Crystal; System; Theory; Interatomic separation r(Re-O) for the 3 O atoms closest to Re [Å]; Re–O bond-stretching stiffness for each of the 3 O atoms closest to Re [eV/Å²]; Interatomic distance r between Re and its 4th–6th closest O atoms [Å]; Radial spring constant between rhenium and the 4th to 6th closest oxygen atoms [eV/Å²]
α-Al2O3; Re_Al center, charge +1, 3 unpaired electrons; HSE; 1.97; 15.9; 2.02; 12.2